First-principles data

Pt2Ge (space group I4/mmm) was studied in r2SCAN meta-GGA, where its D_calc equals 15.41 g/cm3, its E_hull (compound itself excluded from the hull) equals -34 meV/atom, its cohesive energy per atom equals 5.49 eV atom⁻¹ and its electronic DOS g(EF) equals 0.25 per eV per atom.

Within r2SCAN meta-GGA, YAuO2(10-10) (space group P63/mmc) is found to have an ionization potential of 5.6 eV.

Within r2SCAN+rVV10, Li3InBi2 (space group P-3m1) is found to have an atomic volume of 22 Å³/atom.

Within r2SCAN meta-GGA, Al2Ge2O7 (space group C2/c) is found to have a ΔHf of -2.5 eV atom⁻¹.